DFT results

- layered LiCoO2, structure from r2SCAN with a Hubbard U correction: r2SCANh theoretical band-gap energy 3.40 eV
- Cr2O3 (R-3c, no. 167): rVV10 theoretical band-gap energy 1.63 eV; vs experiment: band gap = 3.5 eV (eskolaite)
- CsGdHgSe3 (Cmcm, no. 63): PBE0 theoretical band-gap energy 3.02 eV; vs experiment: band gap = 2.53 eV (orthorhombic, single crystal, (001) face)
- Cr2N (P-31m, no. 162): PBE0 theoretical band-gap energy 0.00 eV; vs experiment: band gap = 0 eV (metallic, no gap)
- orthorhombic ZnGeN2 (Pna21): B3LYP theoretical band-gap energy 3.44 eV; vs experiment: band gap = 3.4 eV (photoluminescence)
- Mg3Al2Si3O12 (Ia-3d, no. 230), r²SCAN-relaxed geometry: HISS theoretical band-gap energy 8.28 eV; vs experiment: band gap = 8.7 eV (pyrope, 300 K, normal-incidence specular reflectance)
- Be2(BO3)(OH) (Pbca, no. 61): HSE06+D3 theoretical band-gap energy 7.90 eV
- CaMn2O4 marokite: r2SCANh theoretical band-gap energy 3.13 eV